DFT results

1. amorphous InGaO_x (In/Ga = 3/1), O atom (bonded to 2 In and 2 Ga at 1.83 to 2.37 Å), sample 5, generated by quenching, no defect introduced: LAK on r²SCAN geometries (remark: such values missed their lab check; a learned potential made the glass; the sign means little, as η is near 1) ¹⁷O quadrupole coupling constant (C_Q) -2.76 MHz
2. NH2/NH-terminated β-Si3N4(10-10) (4.5 NH2 nm⁻², 4.5 NH nm⁻²), band of the symmetric N-H stretch of weakly hydrogen-bonded NH2 bonded to Si (one mode per cell) at the reacting site after the step N-H* + HfCl4 → N-HfCl3* + HCl, simulation cell of 1.3 nm²: rev-vdW-DF2 (remark: such values missed their lab check in r2SCAN+rVV10; the product may have lower forms) harmonic wavenumber 3323 cm^-1
3. cleavage of the Si-N bond in Si(NHSiH3)2(NH2)-NHSiH3 (Si3N4 cluster model) by aqueous F⁻ in the presence of NH4⁺, with 3 extra water molecules treated explicitly, 1 mol L⁻¹ preassembled etchant, via an associative pathway: ωB97M-V/SMD//B3LYP-D4 (remark: this method missed its lab check) ΔG_RC relative to isolated reactants (T = 25 °C) 28.6 kJ mol⁻¹, Gibbs free energy of the first transition state (Si-F bond formation) relative to the separated reactants at 25 °C 47.2 kJ mol⁻¹, Gibbs free energy of the first intermediate (adduct) relative to the separated reactants at 25 °C -12.1 kJ mol⁻¹, ΔG(IM2) relative to isolated reactants (adduct, T = 25 °C) 35.2 kJ mol⁻¹, ΔG‡ for H transfer via TS3 measured from the separated reactants at 25 °C 45.5 kJ mol⁻¹, Int3 adduct free energy vs. free reactants (25 °C) 19.0 kJ mol⁻¹
4. 4H-silicon carbide, Nb substituting for Si, 4H polytype, charge 0, spin 1/2, on the quasi-cubic site of Si, about C1 symmetry, nucleus: Nb with 4 C at 2.02 to 2.12 Å, part of the defect and with the most spin: r²SCAN on HSE06 geometries (remark: not checked against measurements; not fully relaxed) eQV_zz/h of the ⁹³Nb nucleus -50.1 MHz
5. rhodium aluminide (space group Pm-3m, No. 221), Mo diffusing by the vacancy mechanism, substituting for Rh, as a complex with a vacant Rh site: optB86b-vdW on r²SCAN geometries (remark: the same calculation in r2SCAN missed its lab check) extrinsic diffusion activation energy (fixed vacancy concentration) 3.40 eV
6. H_O (one H on an O site) in amorphous In-Ga-Sn oxide with In:Ga:Sn = 1:1:1, charge 0, with H bonded to Ga at 1.67 Å, Sn at 2.02 Å, In at 2.40 Å, and 2.45 Å from the nearest O: r²SCAN (remark: a learned potential made the glass) Q_B(H) -0.50 e
7. m-hafnia, In–Nb complex (In_Hf–Nb_Hf), net spin moment: 1 μB for charge +1, 0 μB for charge 0: HISS (remark: the host also self-traps holes; such values missed their lab check) vertical photoionisation energy for hole release from charge state +1 2.37 eV
8. amorphous In-Ga oxide (In:Ga = 1:1), O atom (bonded to 1 In and 2 Ga; 3.79 Å from the defect) at interstitial H (charge -1; as H on metal; nearest metals In at 1.8 Å, In at 2.2 Å, In at 2.5 Å, Ga at 3.0 Å and Ga at 3.2 Å): HSE06 on r²SCAN geometries (remark: such values missed their lab check; a learned potential made the glass; usually not the lowest form at this charge) ¹⁷O quadrupole coupling constant (C_Q) 5.91 MHz
9. indium gallium zinc oxide (space group R3m, No. 160), Co substituting for In: HSE06 d_NN(Co–O) at q = +1 1.94 Å, magnitude of the Co displacement from its lattice site for defect charge +1 0.01 Å, d_NN(Co–O) at q = 0 2.03 Å, magnitude of the Co displacement from its lattice site for defect charge 0 0.00 Å, d_NN(Co–O) at q = -1 2.16 Å, magnitude of the Co displacement from its lattice site for defect charge -1 0.00 Å
10. h-boron nitride, C–N complex (C_B–N_B), q=0, site symmetry C1, expt. lattice: HSE06 length of the shortest C–N bond at the defect center 1.277 Å, average distance between the defect N atom and 2 neighboring N atoms 1.403 Å
11. 16-formula-unit anatase TiO2 cell containing 1 Ga_Ti and 1 Cl_O, most stable configuration found, fully relaxed cell: LDA (remark: the same calculation in r2SCAN+rVV10 missed its lab check; the rutile cell can't hold a distortion that may lower it; these methods wrongly put other TiO2 phases below rutile) E − E_rutile -1.3 meV per formula unit
12. CoSi2 (space group Fm-3m), randomly placed Pt atoms on Co sites, 2.9 per 100 lattice sites, or 9% of the Co sites: r²SCAN on PBEsol geometries estimated relative weight of Co states in the Fermi-level PDOS 73 %, estimated relative weight of Si states in the Fermi-level PDOS 22 %, estimated relative weight of Pt states in the Fermi-level PDOS 4 %
13. cleavage of Si3H8* into SiH3SiH2SiH2* and H* on the (100) face of Co/Si-terminated CoSi predosed with 0.6 iPr-dad per square nanometre, 1.56 nm² cell, iPr-dad: 1,4-diisopropyl-1,4-diazabutadiene: RPBE//rev-vdW-DF2 (remark: not checked against measurements; an adsorbate has partly split; an adsorbed state may be short-lived; it may split as it lands) Δ_rE for separately adsorbed species -0.29 eV
14. non-crystalline In–Ga–Zn oxide with [In]:[Ga]:[Zn] = 1:3:6, Ga atom (neighbours O at 1.86, 1.88, 1.93 and 2.17 Å; H at 1.63 Å; nearest metal Zn at 2.89 Å; 1.63 Å from the defect) at an O vacancy holding one H (charge -1; as H on metal; the missing O was bonded to 1 In, 1 Ga and 2 Zn; nearest metals Zn at 1.6 Å, Zn at 1.8 Å, Ga at 2.2 Å, In at 2.3 Å and Zn at 2.6 Å): r²SCAN (remark: not checked against measurements; a learned potential made the glass; it may ionize in a larger cell; metals trap two of the electrons, and in HSE06 such forms are almost never as stable as charge +1; without the cell's charged background, about 0.2 eV higher per unit of positive charge; with the core hole its sign may differ) initial-state Ga 1s core-level shift (CLS) from the mean Ga binding energy in the defect-free film -0.06 eV, Ga 1s binding energy shift in the initial-state approximation, relative to the same atom without the defect 0.01 eV
15. iridium oxide (space group P4_2/mnm, No. 136), Pd substituting for O, chemical potentials bounded by the elemental phases or spontaneous vacancy formation, competing compounds not considered: RPBE on r²SCAN geometries (remark: not checked against measurements) heat of solution of bulk palladium at the Ir-rich limit 4.60 eV, heat of solution of bulk palladium at the O-rich limit 5.51 eV
16. isolated Ga atom dissolved in a-SiOₓ of composition x = 1.75, defect charge +1, ensemble average over cells: r²SCAN (remark: the glass is a bond-switching model) total spin moment at the transition state (TS) of the hop 0.0 μ_B, d_NN(Ga) at the migration transition state 2.35 Å, E_strain(TS) of the amorphous host, migration 0.51 eV
17. (2×1)-reconstructed Ge(100) carrying one Br on every dimer atom, etch step (*Ge)2(*GeBr)GeBr + Br(g) → Ge-Br-Ge, with the radical bridging the two atoms whose bond has parted (Br• breaking the Ge-Ge dimer bond), cell area 1.28 nm²: HSE06-D3(BJ)//r²SCAN+rVV10 (remark: not checked against measurements; its electronic state is in doubt; without the halogen atom's spin-orbit coupling) energy of adsorption before the reaction step (negative if bound) -0.32 eV
18. bixbyite indium(III) oxide (space group Ia-3, No. 206), Mo substituting for In, C2-symmetry In site, charge +2, N↑ − N↓ = 1, free carriers not scattering phonons: PBEsol (partly with r²SCAN force constants) + T-matrix and Boltzmann transport (remark: the same calculation in r2SCAN missed its lab check on dopants that give free carriers; the defect's scattering is probably a little low; leaves out scattering by the defect's spin or reorientation; the force constants are rough; sensitive to a small gap between the defect's levels) concentration of defects at which the phonon thermal conductivity at room temperature falls by 10% 7.8e+19 cm⁻³
19. perovskite CaTiO3 with 1 Ti substituting for Ca and 1 Ca vacancy per 8 formula units, energetically lowest arrangement found, zero-stress geometry, Pmm2, pseudocubic a ≤ b ≤ c (a shortest, c longest): PBEsol (remark: not checked against measurements; the perovskite cell's tilts and polarity may come from its cation order) avg. ∠M–X–M (X = anion linking MX₆ octahedra) 149.5 degrees
20. hydroxylated m-ZrO2(-111) with 2.3 terminal OH, 2.3 bridging OH and 2.3 H2O per nm², adsorbed product of the step O-H* + InMe3 → O-InMe2* + CH4, at a coverage of 0.75/nm²: r²SCAN on r²SCAN+rVV10 geometries (remark: the product may have lower forms) adsorption-induced vacuum level shift ΔE_vac (relative to the surface without adsorbate) -0.11 eV
21. HCl* dissociation into Cl* and H* on F-precovered, Si-terminated tetragonal WSi2(112) (12.1 F/nm²), A = 1.24 nm²: harmonic transition-state theory on optB88-vdW//rev-vdW-DF2 (remark: the same calculation in rev-vdW-DF2 missed its lab check on clean surfaces' barriers; the layer has a lower arrangement that the search missed; the surface itself rearranges; the layer rearranges into a higher form than its reference, and a lower one may exist; the search may have missed a lower arrangement of the layer; may include a further rebuilding of the surface; the saddle is mainly another motion than the bond's breaking) log10 of the unblocked reaction probability per gas-surface encounter at 300 °C (no blocking by the layer) -6.2
22. amorphous HfO2 on an amorphous InGa3Zn2O8 substrate, model's only O atom bonded to two Hf and one In in the amorphous HfO2 in a stack: PBEsol on HSE06 geometries (remark: atoms' shifts narrowly missed their lab check; one small model of the interface) O 1s initial-state CLS with respect to the average line position in the a-HfO2 interior -0.17 eV
23. the gas-phase insertion ZrCl4 + SiHCl → Zr(SiHCl2)Cl3: ωB97X-D3(BJ) (remark: the bond is only partly broken in the product) ΔS_r(T = 298 K, P = 1 bar) -150.1 J/(mol K), ZPE correction to ΔH_rxn 9.4 kJ mol⁻¹
24. aluminum nitride, Y–vacancy complex (Y_Al–V_Al), charge 0, spin 3/2, about Cs symmetry, nucleus: Al with 4 N at 1.87 to 1.89 Å, 1.89 Å from the atom with the most spin, mean of 2 alike: HSE06 (remark: the isotropic part lacks core polarization) isotropic component of the aluminum-27 hyperfine interaction -8.28 MHz, ²⁷Al dipolar hyperfine coupling b (A_∥ = a_iso + 2b) 0.41 MHz